At the r2SCAN+rVV10 level, the band of the bend of OH bonded to Si (mixed with the motion of the slab's own bonds; Si-O stretch of OH bonded to Si; the lower in wavenumber of 2 such; 2 modes per cell) at the reacting site before the step O-HfCl3* + HCOOH → O-HfCl2(O2CH)* + HCl (earlier: HfCl4 binds at O-H and loses Cl as HCl) on SiO₂(101) (α-cristobalite, 4.9 single silanols/nm²) (in-plane cell area of 1.6 nm²) (remark: such values missed their lab check in r2SCAN+rVV10; less sure, as it couples to atoms that were held) shows a harmonic wavenumber (intensity-weighted mean) of 863 cm-1.
At the rev-vdW-DF2 level, the band of the umbrella of CH3 bonded to C (2 modes per cell) at the reacting site after the step Si-H* + Hf(MeCp)2Me(OMe) → Si-Hf(MeCp)2(OMe)* + CH4 on Si(100)-(2×1) with the dangling bond of each dimer atom saturated by H (in-plane cell area of 1.2 nm²) (remark: the product may have lower forms) shows a harmonic wavenumber (intensity-weighted mean) of 1363 cm-1.